Relaxed structures from a DFT study of Ta substituting for Co at the coincidence interface of Si-terminated CoSi2(111) with Ta-terminated WC-type TaN(0001)

They can include metastable forms and reference structures, such as a clean host or a free molecule. Learned potentials proposed many of the starting structures, and made any amorphous part.

A slab (Co34N36Si70Ta49), relaxed in r2SCAN with the first 45 atoms held:
189
Lattice="9.3964 3.255 0 -7.5171 6.51 0 0 0 37.41" pbc="T T F"
N -0.974 2.744 13.722
N -3.788 3.32 13.722
N 6.529 3.841 13.749
N 0.934 4.908 13.749
N -1.882 5.469 13.722
N -4.71 6.039 13.749
N -0.03 0.044 13.817
N 4.682 1.687 13.768
N 1.865 2.205 13.768
N 3.722 4.386 13.768
N 2.799 7.108 13.817
N -0.016 7.635 13.817
Ta -1.312 1.146 15.223
Ta 0.571 3.227 15.17
Ta -2.215 3.844 15.227
Ta -5.002 4.412 15.223
Ta 5.255 4.995 15.17
Ta -0.329 5.974 15.223
Ta -3.073 6.565 15.17
Ta 1.574 0.55 15.258
Ta 6.261 2.263 15.258
Ta 3.423 2.759 15.314
Ta 2.434 5.465 15.258
Ta 1.544 8.184 15.473
Si -0.207 0.553 17.38
Si 5.188 3.728 17.352
Si 1.702 3.803 17.352
Si 3.328 7.006 17.38
Si -0.368 7.228 17.38
Si -4.138 7.257 17.352
Si -2.215 3.844 17.686
Co -0.345 2.753 17.779
Co 7.234 2.831 17.846
Co -5.937 5.933 17.846
Co -2.204 6.009 17.779
Co 1.456 6.023 17.846
Co 5.302 6.026 17.779
Co 3.423 2.759 18.279
Si 1.526 1.652 18.813
Si -0.294 4.922 18.784
Si 7.155 4.897 18.784
Si -4.108 4.968 18.784
Si 3.413 4.956 18.813
Si -2.187 8.18 18.813
Si 1.544 8.184 18.778
Ta 1.543 0.589 6.506
Ta -1.275 1.131 6.505
Ta 6.243 2.217 6.506
Ta 3.423 2.76 6.504
Ta 0.604 3.302 6.502
Ta -2.215 3.845 6.5
Ta -5.035 4.388 6.505
Ta 5.302 4.929 6.502
Ta 2.483 5.473 6.506
Ta -0.335 6.016 6.505
Ta -3.155 6.558 6.502
Ta 1.544 8.185 6.511
N -0.022 0.045 7.985
N 4.677 1.676 7.98
N 1.858 2.216 7.98
N -0.962 2.758 7.977
N -3.782 3.303 7.977
N 6.555 3.844 7.98
N 3.735 4.387 7.98
N 0.918 4.93 7.98
N -1.901 5.473 7.977
N -4.721 6.015 7.98
N 2.795 7.101 7.985
N -0.02 7.643 7.985
Ta 1.543 0.589 9.412
Ta -1.275 1.13 9.409
Ta 6.243 2.216 9.412
Ta 3.423 2.759 9.41
Ta 0.605 3.301 9.405
Ta -2.215 3.844 9.401
Ta -5.036 4.388 9.409
Ta 5.301 4.929 9.405
Ta 2.483 5.473 9.412
Ta -0.334 6.016 9.409
Ta -3.154 6.558 9.405
Ta 1.544 8.184 9.424
N -0.024 0.041 10.88
N 4.678 1.679 10.866
N 1.86 2.213 10.866
N -0.964 2.755 10.858
N -3.784 3.306 10.857
N 6.554 3.842 10.863
N 3.732 4.386 10.866
N 0.92 4.93 10.862
N -1.896 5.473 10.858
N -4.722 6.016 10.863
N 2.793 7.104 10.88
N -0.017 7.643 10.88
Ta 1.541 0.589 12.331
Ta -1.28 1.123 12.32
Ta 6.244 2.214 12.331
Ta 3.423 2.759 12.331
Ta 0.607 3.297 12.304
Ta -2.215 3.844 12.299
Ta -5.038 4.396 12.32
Ta 5.297 4.929 12.304
Ta 2.485 5.475 12.331
Ta -0.325 6.014 12.321
Ta -3.152 6.562 12.304
Ta 1.544 8.184 12.376
Si -0.34 2.751 20.259
Si 7.192 2.764 20.27
Si -5.97 6.007 20.268
Si -2.203 6.014 20.257
Si 1.539 6.017 20.271
Si 5.299 6.022 20.259
Si 3.429 2.761 20.476
Co -4.085 4.929 21.026
Co -0.338 4.923 21.035
Co 7.176 4.935 21.034
Co 1.548 8.184 21.04
Co 1.51 1.658 21.059
Co 3.425 4.968 21.073
Co -2.174 8.166 21.064
Si -0.362 0.58 21.842
Si -2.216 3.844 21.838
Si 1.536 3.847 21.847
Si 5.311 3.85 21.849
Si -4.091 7.09 21.83
Si -0.31 7.084 21.849
Si 3.431 7.128 21.848
Si -4.085 4.929 23.34
Si 1.545 1.681 23.358
Si -0.324 4.925 23.357
Si 3.433 4.942 23.383
Si 7.183 4.93 23.359
Si -2.196 8.178 23.365
Si 1.544 8.185 23.363
Co -0.327 0.594 24.134
Co 1.557 3.844 24.145
Co 5.303 3.832 24.147
Co -2.211 3.85 24.141
Co -4.089 7.101 24.104
Co -0.327 7.089 24.148
Co 3.432 7.117 24.147
Si -0.335 2.766 24.891
Si 3.429 2.772 24.93
Si 7.195 2.757 24.9
Si -5.98 6.011 24.924
Si -2.193 6.006 24.923
Si 1.557 6.016 24.913
Si 5.309 6.009 24.893
Si -4.083 7.095 26.282
Si -0.318 0.581 26.421
Si 5.311 3.833 26.439
Si -2.199 3.852 26.44
Si 1.582 3.863 26.431
Si -0.313 7.078 26.443
Si 3.42 7.101 26.442
Co -0.339 2.785 27.203
Co 7.241 2.764 27.21
Co 1.562 6.013 27.231
Co 5.31 5.972 27.2
Co 3.435 2.731 27.282
Co -5.946 6.023 27.268
Co -2.237 6.038 27.278
Si 1.413 1.748 27.912
Si -4.098 4.75 27.958
Si -0.306 4.931 27.984
Si 3.442 4.925 28.007
Si 7.198 4.932 27.983
Si 1.563 8.167 28.011
Si -2.043 8.281 27.975
Ta -4.084 7.104 28.84
Si -0.261 2.72 29.543
Si 7.2 2.75 29.55
Si 1.583 6.011 29.535
Si 5.34 6.021 29.544
Si -2.007 5.909 29.592
Si 3.446 2.918 29.676
Si -6.107 5.934 29.653
Co -0.262 4.852 30.324
Co 3.485 4.955 30.341
Co 7.238 4.952 30.282
Co 1.534 8.165 30.35
Co -4.082 4.971 30.356
Co -2.209 8.16 30.373
Si -0.429 0.548 30.993
Si -2.212 3.822 30.951
Si 5.404 3.872 30.966
Si 1.599 3.972 31.038
Si -0.287 7.067 30.993
Si 3.444 7.064 31
Si -3.503 6.769 31.541

A slab (Co34N36Si70Ta49, net moment 1.3 μB), relaxed in r2SCAN with the first 45 atoms held:
189
Lattice="9.3964 3.255 0 -7.5171 6.51 0 0 0 37.41" pbc="T T F"
N -0.974 2.744 13.722
N -3.788 3.32 13.722
N 6.529 3.841 13.749
N 0.934 4.908 13.749
N -1.882 5.469 13.722
N -4.71 6.039 13.749
N -0.03 0.044 13.817
N 4.682 1.687 13.768
N 1.865 2.205 13.768
N 3.722 4.386 13.768
N 2.799 7.108 13.817
N -0.016 7.635 13.817
Ta -1.312 1.146 15.223
Ta 0.571 3.227 15.17
Ta -2.215 3.844 15.227
Ta -5.002 4.412 15.223
Ta 5.255 4.995 15.17
Ta -0.329 5.974 15.223
Ta -3.073 6.565 15.17
Ta 1.574 0.55 15.258
Ta 6.261 2.263 15.258
Ta 3.423 2.759 15.314
Ta 2.434 5.465 15.258
Ta 1.544 8.184 15.473
Si -0.207 0.553 17.38
Si 5.188 3.728 17.352
Si 1.702 3.803 17.352
Si 3.328 7.006 17.38
Si -0.368 7.228 17.38
Si -4.138 7.257 17.352
Si -2.215 3.844 17.686
Co -0.345 2.753 17.779
Co 7.234 2.831 17.846
Co -5.937 5.933 17.846
Co -2.204 6.009 17.779
Co 1.456 6.023 17.846
Co 5.302 6.026 17.779
Co 3.423 2.759 18.279
Si 1.526 1.652 18.813
Si -0.294 4.922 18.784
Si 7.155 4.897 18.784
Si -4.108 4.968 18.784
Si 3.413 4.956 18.813
Si -2.187 8.18 18.813
Si 1.544 8.184 18.778
Ta -0.644 4.393 4.453
Ta 1.546 0.587 6.498
Ta -1.276 1.126 6.477
Ta 6.244 2.22 6.499
Ta 3.425 2.756 6.496
Ta 0.629 3.281 6.526
Ta -2.245 3.834 6.523
Ta -5.038 4.385 6.497
Ta 5.299 4.929 6.495
Ta 2.487 5.474 6.478
Ta -0.328 6.048 6.529
Ta -3.157 6.56 6.475
Ta 1.544 8.188 6.503
N -0.022 0.042 7.972
N 4.675 1.678 7.967
N 1.876 2.2 7.99
N -0.963 2.751 7.977
N 6.554 3.841 7.968
N 3.738 4.387 7.968
N 0.926 4.933 7.98
N -1.907 5.478 7.977
N -4.724 6.016 7.967
N 5.591 6.55 7.987
N 2.797 7.102 7.972
N -0.015 7.667 7.995
Ta 1.543 0.588 9.413
Ta -1.275 1.13 9.405
Ta 6.242 2.218 9.413
Ta 3.424 2.759 9.41
Ta 0.606 3.3 9.412
Ta -2.216 3.844 9.408
Ta -5.037 4.388 9.409
Ta 5.3 4.928 9.405
Ta 2.483 5.473 9.408
Ta -0.333 6.017 9.417
Ta -3.154 6.558 9.401
Ta 1.545 8.185 9.424
N -0.024 0.042 10.879
N 4.677 1.678 10.865
N 1.861 2.213 10.868
N -0.964 2.754 10.858
N -3.785 3.306 10.859
N 6.555 3.842 10.861
N 3.732 4.387 10.865
N 0.921 4.93 10.863
N -1.897 5.473 10.858
N -4.722 6.017 10.861
N 2.793 7.103 10.879
N -0.016 7.644 10.882
Ta 1.541 0.589 12.331
Ta -1.28 1.122 12.32
Ta 6.244 2.214 12.331
Ta 3.423 2.759 12.331
Ta 0.607 3.297 12.305
Ta -2.215 3.844 12.3
Ta -5.039 4.396 12.32
Ta 5.297 4.929 12.304
Ta 2.485 5.475 12.331
Ta -0.325 6.014 12.322
Ta -3.152 6.562 12.304
Ta 1.544 8.184 12.376
Si -0.338 2.748 20.259
Si 7.19 2.762 20.27
Si -5.971 6.005 20.27
Si -2.202 6.013 20.26
Si 1.539 6.018 20.269
Si 5.298 6.023 20.26
Si 3.425 2.76 20.471
Co -4.085 4.932 21.032
Co -0.335 4.92 21.028
Co 7.178 4.933 21.031
Co 1.545 8.184 21.038
Co 1.51 1.652 21.071
Co 3.424 4.971 21.07
Co -2.179 8.162 21.069
Si -0.361 0.577 21.847
Si -2.213 3.842 21.831
Si 1.538 3.846 21.842
Si 5.31 3.848 21.84
Si -4.092 7.089 21.847
Si -0.31 7.079 21.842
Si 3.428 7.128 21.848
Si -0.331 4.925 23.349
Si 1.548 1.672 23.381
Si -4.09 4.926 23.357
Si 3.427 4.933 23.378
Si 7.183 4.931 23.353
Si -2.205 8.181 23.377
Si 1.545 8.187 23.363
Co -0.338 0.593 24.141
Co -2.21 3.841 24.124
Co 1.548 3.845 24.13
Co 5.308 3.843 24.126
Co -4.085 7.092 24.14
Co -0.327 7.09 24.131
Co 3.423 7.105 24.142
Si -0.332 2.76 24.897
Si 3.428 2.755 24.892
Si 7.184 2.754 24.888
Si -5.973 6.017 24.892
Si -2.209 6.007 24.898
Si 1.549 6.012 24.903
Si 5.305 6.014 24.884
Si -0.331 0.602 26.446
Si -2.218 3.842 26.418
Si 1.554 3.832 26.42
Si 5.308 3.84 26.428
Si -4.072 7.088 26.444
Si -0.32 7.1 26.422
Si 3.415 7.089 26.447
Co -0.336 2.78 27.213
Co 3.428 2.755 27.193
Co 7.188 2.751 27.19
Co -5.968 6.012 27.188
Co -2.18 6.003 27.214
Co 1.535 5.99 27.216
Co 5.309 6.011 27.188
Si 1.547 1.663 27.965
Si -4.092 4.933 27.958
Si -0.326 4.923 27.983
Si 3.44 4.923 27.966
Si 7.184 4.914 27.959
Si -2.214 8.187 27.965
Si 1.56 8.178 27.962
Si 3.441 2.746 29.485
Si -0.341 2.8 29.498
Si 7.192 2.765 29.484
Si -5.965 6.01 29.491
Si -2.163 6.003 29.496
Si 1.522 5.975 29.498
Si 5.297 6.004 29.484
Co 1.488 1.688 30.258
Co 3.406 4.94 30.262
Co 7.215 4.936 30.252
Co -4.035 4.969 30.251
Co -2.207 8.149 30.26
Co 1.567 8.114 30.256
Si -0.338 0.51 30.89
Si -2.313 3.778 30.907
Si 1.657 3.775 30.916
Si 5.31 3.838 30.899
Si -4.145 7.14 30.892
Si 3.501 7.124 30.891
Si -0.325 7.216 30.916
